Formula, Case, Theory, Remark, Hirshfeld moment of Ga [μB], Net spin moment [μB]
single Ga atom on suspended graphene with a one-ring pore (six C atoms removed) and O substituted at its 6 rim sites, where it lands, r2SCAN+rVV10, the spin state depends on the k-mesh, 0.03, 0.66